Calculated properties

Al adlayer on the Rh(100) surface, slab cell with a surface area of 1.16 nm² by rev-vdW-DF2 → work function (12.0 per nm²) 4.43 eV, mean Bader charge per adsorbate (12.0 per nm²) 1.22 e, work function (13.8 per nm²) 4.66 eV, mean Bader charge per adsorbate (13.8 per nm²) 1.19 e
adlayer of Cp on Al-terminated D023-ZrAl3(110), slab cell with a surface area of 1.47 nm² by rev-vdW-DF2 → work function (2.7 per nm²) 4.08 eV, mean Bader charge per adsorbate (2.7 per nm²) -0.78 e, work function (3.4 per nm²) 4.06 eV, mean Bader charge per adsorbate (3.4 per nm²) -0.76 e, work function (4.1 per nm²) 4.09 eV, mean Bader charge per adsorbate (4.1 per nm²) -0.75 e
Ta2Si (tantalum silicide) (I4/mcm, no. 140), freestanding 0.49-nm-diameter nanowire oriented along the [001] direction, 6 atoms per unit cell, composition Ta4Si2 by r2SCAN (remark: this method missed its lab check on elements' work functions; magnetic here, unlike the bulk, perhaps spuriously; counted from a Fermi level inside its gap) → work function 4.15 eV
Cu-Al compound CuAl2 (I4/mcm, no. 140), free-standing (100) slab, 1.1 nm thick,, 11-layer slab, Al-terminated on both sides, outermost Al–Al interlayer spacing 1.09 Å before relaxation, ordered O adlayer on the top surface at 3.5 atoms/nm² by RPBE on rescaled r2SCAN geometries (remark: this method missed its lab check on elements' work functions; partly reconstructed from the ideal cut) → work function (mean of the top and bottom faces) 4.31 eV